Simulation summary

1. LiScTi2O6 (R3), Hf substituting for Ti (6-fold site), 1 in 8: HSE06 ΔE_sub -0.94 eV